According to GGA-PBEsol, monoclinic Cd3S2Se (C2/m) ((001)-plane biaxial strain: -3.6%, cell clamped out of plane) has an average distance from each atom to its closest neighbor of 2.626 Å, a minimum first-shell coordination distance d_min of Se of 2.652 Å and a first-shell Se bond distance (max.) of 2.754 Å.
According to r²SCAN, hexagonal ordered Si0.5Ge0.5 (P-6m2) ((0001)-plane biaxial strain: +1.6%, cell clamped out of plane) has an average distance from each atom to its closest neighbor of 2.402 Å, a minimum first-shell coordination distance d_min of Ge of 2.427 Å and a first-shell Ge bond distance (max.) of 2.480 Å.
According to GGA-PBE, trigonal Al3AsSb2 (P3m1) (under uniaxial strain of +3% in the [11-20] direction, other dimensions fixed) has an average distance from each atom to its closest neighbor of 2.605 Å, a minimum first-shell coordination distance d_min of As of 2.510 Å and a first-shell As bond distance (max.) of 2.622 Å.
According to GGA-PBEsol, monoclinic Sn6C5 (C2/m) (shear strain of +4.5% between the [010] and [001] directions) has an average distance from each atom to its closest neighbor of 2.337 Å, a minimum first-shell coordination distance d_min of C of 2.322 Å and a first-shell C bond distance (max.) of 2.477 Å.
According to GGA-PBE, monoclinic YGa3N4 (Pc) (lattice fixed to that of InGa3N4) has an average distance from each atom to its closest neighbor of 1.969 Å and a mean distance d_avg of the 4 nearest atoms from the Y site of 2.205 Å.
At the PBE+D3(BJ) level, hexagonal SbTaBi2Br2 (P-6m2) (lattice fixed to that of SbTaBi2Cl2) shows an average distance from each atom to its closest neighbor of 2.998 Å and a mean distance d_avg of the 3 nearest atoms from the Br site of 2.979 Å.
According to GGA-PBE, monoclinic HfO2 (P21/c) (-4.5% biaxial strain in the (010) plane, other dimensions held) has an average distance from each atom to its closest neighbor of 2.039 Å, a minimum first-shell coordination distance d_min of O of 2.010 Å and a first-shell O bond distance (max.) of 2.174 Å.
According to rVV10, trigonal zirconium ditelluride (P-3m1) (lattice fixed to that of IrTe2) has an average distance from each atom to its closest neighbor of 2.830 Å and a mean distance d_avg of the 6 nearest atoms from the Zr site of 2.830 Å.
According to GGA-PBE, orthorhombic Ag3Cu3Sn2 (Pmm2) (shear strain of +1.5% between the [010] and [100] directions) has an average distance from each atom to its closest neighbor of 2.790 Å, a minimum first-shell coordination distance d_min of Cu of 2.716 Å and a first-shell Cu bond distance (max.) of 3.222 Å.
According to GGA-PBE, tetragonal LiBeP (P4/nmm) (lattice fixed to that of LiBeAs) has an average distance from each atom to its closest neighbor of 2.428 Å and a mean distance d_avg of the 4 nearest atoms from the P site of 2.279 Å.
At the GGA-PBEsol level, orthorhombic scandium tantalate (Cmc21) ((001)-plane biaxial strain: +3%, cell clamped out of plane) shows an average distance from each atom to its closest neighbor of 1.971 Å, a minimum first-shell coordination distance d_min of Sc of 2.046 Å and a first-shell Sc bond distance (max.) of 2.660 Å.
According to GGA-PBEsol, a 2D slab of tungsten ditelluride has an average distance from each atom to its closest neighbor of 2.720 Å, a thickness t measured between outermost atomic centres of 3.633 Å, a unit-cell edge length a of 3.506 Å and a mean distance d_avg of the 6 nearest atoms from the W site of 2.720 Å.
According to GGA-PBE, trigonal Co7Pd3 (P3m1) (under uniaxial strain of +1% in the [1-100] direction, other dimensions fixed) has an average distance from each atom to its closest neighbor of 2.510 Å, a minimum first-shell coordination distance d_min of Co of 2.427 Å and a first-shell Co bond distance (max.) of 2.677 Å.
According to GGA-PBEsol, tetragonal BaCo2As2 (I4/mmm) ((001)-plane biaxial strain: +4.5%, cell clamped out of plane) has an average distance from each atom to its closest neighbor of 2.552 Å, a minimum first-shell coordination distance d_min of Co of 2.325 Å and a first-shell Co bond distance (max.) of 2.325 Å.
At the PBE+D3(BJ) level, rhombohedral bismuth telluride (R-3m) ((0001)-plane biaxial strain: +1.5%, cell clamped out of plane) shows an average distance from each atom to its closest neighbor of 3.122 Å, a minimum first-shell coordination distance d_min of Bi of 3.087 Å and a first-shell Bi bond distance (max.) of 3.262 Å.
According to GGA-PBEsol, trigonal SrBi2O6 (P-31m) (under uniaxial strain of +3% in the [0001] direction, other dimensions fixed) has an average distance from each atom to its closest neighbor of 2.180 Å, a minimum first-shell coordination distance d_min of O of 2.128 Å and a first-shell O bond distance (max.) of 2.128 Å.
At the DFT-LDA level, Ta2O5 (Pbam) (+2.4% biaxial strain in the (010) plane, other dimensions held) shows an average distance from each atom to its closest neighbor of 1.858 Å, a minimum first-shell coordination distance d_min of Ta of 1.814 Å and a first-shell Ta bond distance (max.) of 2.019 Å.
At the GGA-PBEsol level, NbP (P-6m2) (+1.5% biaxial strain in the (0001) plane, other dimensions held) shows an average distance from each atom to its closest neighbor of 2.545 Å, a minimum first-shell coordination distance d_min of P of 2.545 Å and a first-shell P bond distance (max.) of 2.545 Å.
According to GGA-PBE, orthorhombic ordered Mg0.25Cd0.75Se (Amm2) (lattice fixed to that of MgCd3S4) has an average distance from each atom to its closest neighbor of 2.520 Å and a mean distance d_avg of the 4 nearest atoms from the Se site of 2.544 Å.
According to GGA-PBE, a sheet of HfVSe2Te2 (+2% uniaxial strain along a shortest lattice vector, other dimensions held) has an average distance from each atom to its closest neighbor of 2.643 Å, a thickness t measured between outermost atomic centres of 3.384 Å, a minimum first-shell coordination distance d_min of Hf of 2.615 Å and a first-shell Hf bond distance (max.) of 2.918 Å.
At the GGA-PBE level, SrPbHf2O6 (Pmm2) (+3% biaxial strain in the (001) plane, other dimensions held) shows an average distance from each atom to its closest neighbor of 2.201 Å, a minimum first-shell coordination distance d_min of Sr of 2.790 Å and a first-shell Sr bond distance (max.) of 3.189 Å.
At the GGA-PBEsol level, MnP-type NiSi (Pnma) (-2.4% biaxial strain in the (010) plane, other dimensions held) shows an average distance from each atom to its closest neighbor of 2.240 Å, a minimum first-shell coordination distance d_min of Ni of 2.240 Å and a first-shell Ni bond distance (max.) of 2.597 Å.
At the GGA-PBEsol level, a 2D slab of gallium telluride (uniaxial strain of +3% in the sheet plane, transverse to the shortest primitive vector, no Poisson relaxation) shows an average distance from each atom to its closest neighbor of 2.557 Å, a thickness t measured between outermost atomic centres of 4.936 Å, a minimum first-shell coordination distance d_min of Te of 2.674 Å and a first-shell Te bond distance (max.) of 2.693 Å.
At the PBE+D3(BJ) level, trigonal InGa2AlS4 (P3m1) (lattice fixed to that of InGa2AlSe4) shows an average distance from each atom to its closest neighbor of 2.442 Å and a mean distance d_avg of the 3 nearest atoms from the S site of 2.442 Å.
According to GGA-PBEsol, orthorhombic ordered Cd0.5Zn0.5F2 (Cmmm) (under uniaxial strain of -3% in the [100] direction, other dimensions fixed) has an average distance from each atom to its closest neighbor of 2.033 Å, a minimum first-shell coordination distance d_min of F of 1.944 Å and a first-shell F bond distance (max.) of 2.227 Å.
At the r²SCAN level, orthorhombic Pb4SSeTe2 (Pmm2) ((010)-plane biaxial strain: +1.6%, cell clamped out of plane) shows an average distance from each atom to its closest neighbor of 3.071 Å, a minimum first-shell coordination distance d_min of Se of 3.025 Å and a first-shell Se bond distance (max.) of 3.222 Å.
According to PBE+D3(BJ), monoclinic NiSbTe4 (P2/m) ((010)-plane biaxial strain: +1.6%, cell clamped out of plane) has an average distance from each atom to its closest neighbor of 2.708 Å, a minimum first-shell coordination distance d_min of Sb of 3.030 Å and a first-shell Sb bond distance (max.) of 3.066 Å.
According to DFT-LDA, tetragonal K2TaBiS6 (P4/mmm) (lattice fixed to that of K2TaNbS6) has an average distance from each atom to its closest neighbor of 2.550 Å and a mean distance d_avg of the 6 nearest atoms from the Bi site of 2.426 Å.
According to PBE+D3(BJ), Hf2ZrSSe5 (P3m1) (+1.6% biaxial strain in the (0001) plane, other dimensions held) has an average distance from each atom to its closest neighbor of 2.659 Å, a minimum first-shell coordination distance d_min of S of 2.569 Å and a first-shell S bond distance (max.) of 2.569 Å.
According to rev-vdW-DF2, tetragonal LiSbO2 (P4mm) (under uniaxial strain of +1.6% in the [110] direction, other dimensions fixed) has an average distance from each atom to its closest neighbor of 2.007 Å, a minimum first-shell coordination distance d_min of Sb of 2.116 Å and a first-shell Sb bond distance (max.) of 2.116 Å.
At the GGA-PBE level, cubic tin selenide (Fm-3m) (lattice fixed to that of PbSe) shows an average distance from each atom to its closest neighbor of 3.109 Å and a mean distance d_avg of the 6 nearest atoms from the Sn site of 3.109 Å.
At the GGA-PBE level, hexagonal ordered TiTe0.25Se0.75 (P-6m2) (lattice fixed to that of Ti4TeS3) shows an average distance from each atom to its closest neighbor of 2.542 Å and a mean distance d_avg of the 6 nearest atoms from the Se site of 2.526 Å.